First-principles data

Q: What does r²SCAN ΔSCF give for the point defect H_i in baddeleyite-type hafnia (charge -1, atom: Hf with 1 H at 1.99 Å and 7 O at 2.05 to 2.31 Å, 2.0 Å from the defect) (remark: such values missed their lab check, which had only other elements; the frozen core may make Hf's shifts 10 to 20% too large)?
A: The EB(Hf 4f) − EB(Hf 4f, perfect crystal) is -0.53 eV, the initial-state Hf 4f binding-energy shift with respect to the pristine crystal is -0.37 eV and the core-hole screening component of the hafnium 4f XPS chemical shift vs. the defect-free crystal is -0.16 eV.

Q: What does PBEsol ΔSCF on HSE06 geometries give for a Hf atom (bonded to 6 O at 1.92 to 2.58 Å; 2.2 Å from the defect's centre; 4.7 Å into the amorphous HfO2 from the interface) at an O vacancy (charge +2; 5.5 Å into the amorphous HfO2 from the interface) in a stack of non-crystalline HfO2 layer over a non-crystalline SiO2 underlayer (remark: atoms' shifts narrowly missed their lab check; one small model of the interface; the frozen core made Hf's shifts 21% too large in test molecules)?
A: The Hf 4f CLS vs. mean BE inside defect-free a-HfO2 is 0.21 eV, the initial-state term of the Hf 4f XPS chemical shift, measured from the mean peak position within the amorphous HfO2 layer of the model without the defect is 0.21 eV and the Hf 4f CLS, screening part (ref. mean line inside defect-free a-HfO2) is 0.00 eV.

Task: estimate the PBEsol ΔSCF on HSE06 geometries result for a Hf atom (bonded to 5 O at 1.99 to 2.12 Å; 2.4 Å from the defect's centre; 0.4 Å into the amorphous HfO2 from the interface) at an O vacancy (charge 0; 1.9 Å into the amorphous Al2O3 from the interface) in a stack of non-crystalline HfO2 layer over a non-crystalline Al2O3 underlayer (remark: atoms' shifts narrowly missed their lab check; one small model of the interface; the frozen core made Hf's shifts 21% too large in test molecules).
Answer: ΔEB(Hf 4f) relative to the same atom in the defect-free system -0.34 eV, initial-state term of ΔEB(Hf 4f) relative to the same atom in the defect-free model -0.15 eV and core-hole screening contribution to the Hf 4f shift with respect to the same atom in the absence of the defect -0.19 eV